Computed values

| Crystal | System | Theory | Mean bond length from As to the ligand's phosphoryl O [Å] | Mean bond length from As to hydroxide [Å] | Number of hydrogen bonds donated to the outer waters | Number of hydrogen bonds accepted from the outer waters |
|---|---|---|---|---|---|---|
| [As(HPO4)(OH)4]⁻(aq) | trigonal bipyramidal, singlet, ligand bound by 1 phosphoryl O, protonated at phosphoryl O; ligand, in any protonation state: phosphate | B3LYP-D4/C-PCM with 12 explicit outer waters | 1.889 | 1.768 | 4 | 8 |